Computed values

Compound & Space group & System & Method & Remark & E$_f$ [eV] \\
\hline
CN$_4$Nb$_2$Ti$_3$ & I4mm, tetragonal & neutral nitrogen vacancy (site 2 of 4), 50-atom cell, from the pure elements & SOGGA & doubtful: it includes the strain energy of another functional's geometry & 2.72 \\
CdO$_7$Zn$_6$ & C2, monoclinic & neutral oxygen vacancy (site 3 of 4), 28-atom cell, from the pure elements & r2SCAN+D4 & - & 4.22 \\
Ge6S3SeTe2 & P1 & neutral S vacancy (5-fold site), 24-atom cell, from the pure elements & MS0 & doubtful: it includes the strain energy of another functional's geometry & 1.82 \\
Cu$_6$PdPt & P4/mmm, tetragonal & neutral palladium-on-copper antisite (next to 8 Cu, 2 Pd and 2 Pt), 32-atom cell, from the pure elements & PBEsol & - & 0.18 \\
Cd$_2$HgS$_4$Zn & I-4, tetragonal & neutral mercury vacancy, 32-atom cell, from the pure elements & LDA & doubtful: it includes the strain energy of another functional's geometry & 3.30 \\
ZnC$_4$H$_4$O$_4$ & C2, monoclinic & neutral oxygen vacancy (site 2 of 2), 52-atom cell, from the pure elements & LDA & doubtful: it includes the strain energy of another functional's geometry & 4.99 \\
FeSb$_5$Ti$_{10}$ & C2, monoclinic & neutral titanium vacancy (15-fold site), 32-atom cell, from the pure elements & PBEsol & - & 1.89 \\
CuLa$_2$LiO$_2$S$_2$ & P-4m2, tetragonal & neutral copper vacancy, 32-atom cell, from the pure elements & SevenNet-l3i5 (machine-learned potential) & - & 0.46 \\
Ti2Zn3Al3 & Pmmm & neutral Al vacancy (site 2 of 3), 32-atom cell, from the pure elements & r2SCAN & - & 2.25 \\
Rb4CaBr6 & R-3c & neutral Ca vacancy, 44-atom cell, from the pure elements & LDA & doubtful: it includes the strain energy of another functional's geometry & 8.87 \\
C$_2$N$_3$Ta$_4$W & P3m1, trigonal & neutral nitrogen vacancy (site 3 of 3), 40-atom cell, from the pure elements & MACE-MPA-0 (machine-learned potential) & - & 1.88 \\
GaAl4P2As3 & R3m & neutral As-on-Ga antisite, 70-atom cell, from the pure elements & PBEsol & - & 2.08 \\
Ag$_2$Au$_5$Mg & C2/m, monoclinic & neutral magnesium vacancy, 32-atom cell, from the pure elements & r2SCAN & doubtful & 1.88 \\
strontium tellurate & I4$_1$/a, tetragonal & neutral tellurium vacancy, 24-atom cell, from the pure elements & r2SCAN & doubtful: two programs disagree under PBEsol & 12.34 \\
Cd7HgS6Te2 & P3m1 & neutral S vacancy (site 2 of 6), 48-atom cell, from the pure elements & HSE06 & doubtful: it includes the strain energy of another functional's geometry & 2.86 \\
Co$_3$FeMgO$_8$ & R-3m, rhombohedral & neutral oxygen vacancy (3-fold site), 26-atom cell, from the pure elements & r2SCAN & doubtful: the cell isn't fully relaxed & 2.93 \\
ClHSZr & R3m, rhombohedral & neutral sulfur vacancy, 28-atom cell, from the pure elements & SG4 & doubtful: it includes the strain energy of another functional's geometry & 3.24 \\
P$_4$Ru$_6$Sc & P-6m2, hexagonal & neutral phosphorus vacancy (9-fold site), 33-atom cell, from the pure elements & r2SCAN+SOC & - & 5.01 \\
As$_5$Ga$_7$Sb$_2$ & P1, triclinic & neutral gallium-on-arsenic antisite (site 3 of 5), 28-atom cell, from the pure elements & PBEsol & doubtful & 1.49 \\
CaLaPt$_4$Sn$_2$ & P-6m2, hexagonal & neutral calcium-on-lanthanum antisite, 32-atom cell, from the pure elements & r2SCAN+SOC & doubtful: it includes the strain energy of another functional's geometry & 0.84 \\
Al$_5$Ti$_2$ & I4/mmm, tetragonal & neutral aluminum self-interstitial, 35-atom cell, Ti-rich & r2SCAN & - & 3.22 \\
AlAu$_5$ & P-62m, hexagonal & neutral aluminum-on-gold antisite (next to 2 Al and 10 Au), 36-atom cell, Au-rich & HSE06 & doubtful: it includes the strain energy of another functional's geometry & -0.14 \\
AlIn$_2$P$_3$ & C222, orthorhombic & neutral aluminum self-interstitial, 24-atom cell, from the pure elements & MS2 & doubtful: it includes the strain energy of another functional's geometry & 3.71 \\
Cu$_3$Rh$_3$S$_8$ & R-3m, rhombohedral & neutral rhodium-on-copper antisite (4-fold site), 28-atom cell, from the pure elements & mBEEF & doubtful: it includes the strain energy of another functional's geometry & -0.18 \\